First-principles data

Crystal  Space group  Theory  Nearest-neighbor distance averaged over Lu atoms [Å]
orthorhombic Lu₃Sc₃In₂O  Fmm2  DFT (r2SCAN)  2.347
Lu3Sc3Al2N  Fmm2  DFT (r2SCAN)  2.291